Computed values

Formula  Case  Method  Remark  Result
silicon (Si)  substitutional gold adjacent to substitutional selenium, charge -1, atom: Se with 3 Si at 2.42 Å and 1 Au at 2.73 Å, part of the defect  HSE06 ΔSCF on r²SCAN geometries  such values missed their lab check, which had only other elements; one k-point can split like atoms by about 0.3 eV; less sure, as charge may have moved towards the hole  Se 3d binding energy minus that of selenium substituting for silicon in charge state 0 0.08 eV
a-HfO<sub>2</sub> on monolayer WSe<sub>2</sub>  Se atom (bonded to 3 W at 2.49 to 2.51 Å; 3.5 Å from the defect's centre; 1.4 Å into the monolayer WSe2 from the other interface) at a Se vacancy (charge -2; 1.6 Å into the monolayer WSe2 from the interface) in a stack  PBEsol ΔSCF on HSE06+D3(BJ) geometries  atoms' shifts narrowly missed their lab check; one small model of the interface  Se 3d core-level shift from the average line within undefected single-layer WSe<sub>2</sub> -0.89 eV; initial-state part of the Se 3d shift (relative to the mean line inside the monolayer WSe2 without the defect) -0.97 eV; final-state (screening) part of the Se 3d shift (relative to the mean line inside the monolayer WSe2 without the defect) 0.08 eV
gallium arsenide (GaAs)  selenium replacing arsenic adjacent to a gallium-site vacancy, charge -2, atom: Se with 3 Ga at 2.48 Å, part of the defect  PBEsol ΔSCF on r²SCAN geometries  such values missed their lab check, which had only other elements; one k-point can split like atoms by about 0.3 eV  Se 3d binding energy minus that of selenium substituting for arsenic in charge state +1 -1.11 eV